- Fe₈Ge₃O₁₆ [Cm]: r2SCAN+U maximum on-site magnetic moment 3.96 μB, volume magnetization μ0M 0.00 T, energy by which FM order is favored over the best competing order -76 meV per magnetic atom
- Ba₂CuCrO₆ [P2]: r2SCAN+U maximum on-site magnetic moment 0.46 μB, volume magnetization μ0M 0.00 T, energy by which FM order is favored over the best competing order -30 meV per magnetic atom
- RbCa(O₂)₃ [Pm3̄]: DFT-r2SCAN (remark: the magnetic order is undecided) maximum on-site magnetic moment 0.31 μB, volume magnetization μ0M 0.00 T, energy by which FM order is favored over the best competing order -6 meV per magnetic atom
- RbCuF₄ [Immm]: DFT-r2SCAN maximum on-site magnetic moment 1.14 μB, volume magnetization μ0M 0.00 T, energy by which FM order is favored over the best competing order -178 meV per magnetic atom